Computed values

AgBa3Rh (P2_1/m) by r2SCAN meta-GGA → EFG V_zz (Rh) 3.23 ×10²¹ V/m², (V_xx − V_yy)/V_zz at the Rh site 0.58, EFG V_zz (Ag) 2.71 ×10²¹ V/m², (V_xx − V_yy)/V_zz at the Ag site 0.81
Bi2BrLuO4 (P4/mmm) by r2SCAN meta-GGA → EFG V_zz (Lu) -2.62 ×10²¹ V/m², (V_xx − V_yy)/V_zz at the Lu site 0.00, Lu quadrupolar coupling magnitude 221 MHz, highest nuclear quadrupole resonance frequency of lutetium 47.3 MHz, EFG V_zz (Bi) -24.9 ×10²¹ V/m², (V_xx − V_yy)/V_zz at the Bi site 0.00
Cu2Ge2ScY (P-3m1) by r2SCAN meta-GGA → EFG V_zz (Y) -1.50 ×10²¹ V/m², (V_xx − V_yy)/V_zz at the Y site 0.00, EFG V_zz (Sc) -0.27 ×10²¹ V/m², (V_xx − V_yy)/V_zz at the Sc site 0.00, Sc quadrupolar coupling magnitude 1.45 MHz, highest nuclear quadrupole resonance frequency of scandium 0.310 MHz
Ga2Nb (Pnma) by r2SCAN meta-GGA → EFG V_zz (Nb) 1.24 ×10²¹ V/m², (V_xx − V_yy)/V_zz at the Nb site 0.46, Nb quadrupolar coupling magnitude 9.61 MHz, highest nuclear quadrupole resonance frequency of niobium 1.57 MHz
BaPu2Se4 (Cmcm) by r²SCAN+rVV10 → EFG V_zz (Ba) 7.25 ×10²¹ V/m², (V_xx − V_yy)/V_zz at the Ba site 0.10, Ba quadrupolar coupling magnitude 41.4 MHz, highest nuclear quadrupole resonance frequency of barium 20.7 MHz
Cl2HgSn (R-3m) by r²SCAN+rVV10 → EFG V_zz (Sn) 3.33 ×10²¹ V/m², (V_xx − V_yy)/V_zz at the Sn site 0.00, EFG V_zz (Cl) -0.97 ×10²¹ V/m², (V_xx − V_yy)/V_zz at the Cl site 0.00, Cl quadrupolar coupling magnitude 1.92 MHz, highest nuclear quadrupole resonance frequency of chlorine 0.962 MHz
Al2AuSr (Cmcm) by r2SCAN meta-GGA → EFG V_zz (Sr) 6.62 ×10²¹ V/m², (V_xx − V_yy)/V_zz at the Sr site 0.92, Sr quadrupolar coupling magnitude 48.8 MHz, highest nuclear quadrupole resonance frequency of strontium 7.55 MHz, EFG V_zz (Al) 2.09 ×10²¹ V/m², (V_xx − V_yy)/V_zz at the Al site 0.12
CdRh3Zr2 (P-3m1) by r2SCAN meta-GGA → EFG V_zz (Zr) 2.94 ×10²¹ V/m², (V_xx − V_yy)/V_zz at the Zr site 0.00, Zr quadrupolar coupling magnitude 12.5 MHz, highest nuclear quadrupole resonance frequency of zirconium 3.75 MHz, EFG V_zz (Cd) -3.84 ×10²¹ V/m², (V_xx − V_yy)/V_zz at the Cd site 0.00
F6HHgNa2 (Pnnm) by r2SCAN meta-GGA → EFG V_zz (Na) -0.44 ×10²¹ V/m², (V_xx − V_yy)/V_zz at the Na site 0.89, Na quadrupolar coupling magnitude 1.12 MHz, highest nuclear quadrupole resonance frequency of sodium 0.627 MHz, EFG V_zz (H) 0.66 ×10²¹ V/m², (V_xx − V_yy)/V_zz at the H site 0.10
Sn3Sb2As (I4/mmm) by r²SCAN+rVV10 → EFG V_zz (Sb) -0.69 ×10²¹ V/m², (V_xx − V_yy)/V_zz at the Sb site 0.00, Sb quadrupolar coupling magnitude 9.02 MHz, highest nuclear quadrupole resonance frequency of antimony 2.71 MHz, EFG V_zz (As) 2.86 ×10²¹ V/m², (V_xx − V_yy)/V_zz at the As site 0.00
Eu2ScNbO7 (Imma) by r2SCAN meta-GGA → EFG V_zz (Sc) 5.24 ×10²¹ V/m², (V_xx − V_yy)/V_zz at the Sc site 0.34, Sc quadrupolar coupling magnitude 27.9 MHz, highest nuclear quadrupole resonance frequency of scandium 5.90 MHz, EFG V_zz (Nb) 12.8 ×10²¹ V/m², (V_xx − V_yy)/V_zz at the Nb site 0.33
C8H8N4S (P-1) by r²SCAN+rVV10 → EFG V_zz (S) 21.7 ×10²¹ V/m², (V_xx − V_yy)/V_zz at the S site 0.43, S quadrupolar coupling magnitude 36.4 MHz, highest nuclear quadrupole resonance frequency of sulfur 18.7 MHz
AgAl3Ce (I4mm) by r2SCAN meta-GGA → EFG V_zz (Ag) -1.08 ×10²¹ V/m², (V_xx − V_yy)/V_zz at the Ag site 0.05
La2MgNSn (P4/mmm) by r2SCAN meta-GGA → EFG V_zz (La) -22.7 ×10²¹ V/m², (V_xx − V_yy)/V_zz at the La site 0.09, La quadrupolar coupling magnitude 113 MHz, highest nuclear quadrupole resonance frequency of lanthanum 24.3 MHz, EFG V_zz (Mg) -2.82 ×10²¹ V/m², (V_xx − V_yy)/V_zz at the Mg site 0.00
MgNiSc4 (F-43m) by r2SCAN meta-GGA → EFG V_zz (Mg) -0.25 ×10²¹ V/m², (V_xx − V_yy)/V_zz at the Mg site 0.00, Mg quadrupolar coupling magnitude 1.20 MHz, highest nuclear quadrupole resonance frequency of magnesium 0.360 MHz, EFG V_zz (Ni) 8.07 ×10²¹ V/m², (V_xx − V_yy)/V_zz at the Ni site 0.00
Ga3RhY2 (P6_3/mmc) by r2SCAN meta-GGA → EFG V_zz (Y) 1.80 ×10²¹ V/m², (V_xx − V_yy)/V_zz at the Y site 0.00, EFG V_zz (Rh) 4.42 ×10²¹ V/m², (V_xx − V_yy)/V_zz at the Rh site 0.00, EFG V_zz (Ga) -7.36 ×10²¹ V/m², (V_xx − V_yy)/V_zz at the Ga site 0.37
HLuPb (P-6m2) by r2SCAN meta-GGA → EFG V_zz (H) -0.72 ×10²¹ V/m², (V_xx − V_yy)/V_zz at the H site 0.00, H quadrupolar coupling magnitude 0.050 MHz, highest nuclear quadrupole resonance frequency of hydrogen 0.037 MHz
Nb6OsPt (Pm-3) by r2SCAN meta-GGA → EFG V_zz (Nb) 9.31 ×10²¹ V/m², (V_xx − V_yy)/V_zz at the Nb site 0.52, Nb quadrupolar coupling magnitude 72.0 MHz, highest nuclear quadrupole resonance frequency of niobium 11.7 MHz, EFG V_zz (Os) 0.00 ×10²¹ V/m², EFG V_zz (Pt) 0.00 ×10²¹ V/m²
CdINiO6 (P-31c) by r2SCAN meta-GGA → EFG V_zz (I) 3.86 ×10²¹ V/m², (V_xx − V_yy)/V_zz at the I site 0.47, I quadrupolar coupling magnitude 64.3 MHz, highest nuclear quadrupole resonance frequency of iodine 18.5 MHz, EFG V_zz (O) -13.9 ×10²¹ V/m², (V_xx − V_yy)/V_zz at the O site 0.80
GaPd12Y3 (P4/mmm) by r2SCAN meta-GGA → EFG V_zz (Ga) -1.60 ×10²¹ V/m², (V_xx − V_yy)/V_zz at the Ga site 0.00, Ga quadrupolar coupling magnitude 6.60 MHz, highest nuclear quadrupole resonance frequency of gallium 3.30 MHz
La3Ru3Ga (Cmcm) by r2SCAN meta-GGA → EFG V_zz (Ga) 12.4 ×10²¹ V/m², (V_xx − V_yy)/V_zz at the Ga site 0.44, Ga quadrupolar coupling magnitude 51.4 MHz, highest nuclear quadrupole resonance frequency of gallium 26.5 MHz
La12AgAl3 (P4/mmm) by r2SCAN meta-GGA → EFG V_zz (Ag) 0.34 ×10²¹ V/m², (V_xx − V_yy)/V_zz at the Ag site 0.00
C8H8O (P2_1/c) by r²SCAN+rVV10 → EFG V_zz (O) -17.9 ×10²¹ V/m², (V_xx − V_yy)/V_zz at the O site 0.24, O quadrupolar coupling magnitude 11.1 MHz, highest nuclear quadrupole resonance frequency of oxygen 3.30 MHz
Cu2F8GdLi (I422) by r²SCAN+U → EFG V_zz (F) 7.47 ×10²¹ V/m², (V_xx − V_yy)/V_zz at the F site 0.41
Na2PdCr2O8 (P-1) by r2SCAN meta-GGA → EFG V_zz (Na) -0.56 ×10²¹ V/m², (V_xx − V_yy)/V_zz at the Na site 0.36, Na quadrupolar coupling magnitude 1.40 MHz, highest nuclear quadrupole resonance frequency of sodium 0.715 MHz, EFG V_zz (Cr) 0.88 ×10²¹ V/m², (V_xx − V_yy)/V_zz at the Cr site 0.97
Bi2PPt6 (C2/m) by r2SCAN meta-GGA → EFG V_zz (Bi) -7.88 ×10²¹ V/m², (V_xx − V_yy)/V_zz at the Bi site 0.82, Bi quadrupolar coupling magnitude 80.5 MHz, highest nuclear quadrupole resonance frequency of bismuth 12.6 MHz, EFG V_zz (P) -1.36 ×10²¹ V/m², (V_xx − V_yy)/V_zz at the P site 0.56
Mn4InSnC2 (P-6m2) by r2SCAN meta-GGA → EFG V_zz (C) 0.49 ×10²¹ V/m², (V_xx − V_yy)/V_zz at the C site 0.00
AgBiZnF6 (P-31c) by r2SCAN meta-GGA → EFG V_zz (Ag) 3.23 ×10²¹ V/m², (V_xx − V_yy)/V_zz at the Ag site 0.00, EFG V_zz (Bi) 18.8 ×10²¹ V/m², (V_xx − V_yy)/V_zz at the Bi site 0.00, Bi quadrupolar coupling magnitude 192 MHz, highest nuclear quadrupole resonance frequency of bismuth 32.0 MHz
CFeY (Imma) by r2SCAN meta-GGA → EFG V_zz (Y) -9.14 ×10²¹ V/m², (V_xx − V_yy)/V_zz at the Y site 0.24, EFG V_zz (Fe) -8.83 ×10²¹ V/m², (V_xx − V_yy)/V_zz at the Fe site 0.02, EFG V_zz (C) -1.24 ×10²¹ V/m², (V_xx − V_yy)/V_zz at the C site 0.27
AgCsI3Na (P2_1/m) by r²SCAN+rVV10 → EFG V_zz (Cs) -3.42 ×10²¹ V/m², (V_xx − V_yy)/V_zz at the Cs site 0.17, Cs quadrupolar coupling magnitude 0.284 MHz, highest nuclear quadrupole resonance frequency of cesium 0.061 MHz, EFG V_zz (Na) 0.14 ×10²¹ V/m², (V_xx − V_yy)/V_zz at the Na site 0.65
CoFe2NZn (P4/mmm) by r2SCAN meta-GGA → EFG V_zz (Fe) -8.44 ×10²¹ V/m², (V_xx − V_yy)/V_zz at the Fe site 0.13, EFG V_zz (Co) -5.59 ×10²¹ V/m², (V_xx − V_yy)/V_zz at the Co site 0.00, Co quadrupolar coupling magnitude 56.8 MHz, highest nuclear quadrupole resonance frequency of cobalt 12.2 MHz
Mo3NbTa (C2/m) by r2SCAN meta-GGA → EFG V_zz (Ta) -3.04 ×10²¹ V/m², (V_xx − V_yy)/V_zz at the Ta site 0.56, Ta quadrupolar coupling magnitude 233 MHz, highest nuclear quadrupole resonance frequency of tantalum 48.4 MHz, EFG V_zz (Nb) -1.20 ×10²¹ V/m², (V_xx − V_yy)/V_zz at the Nb site 0.79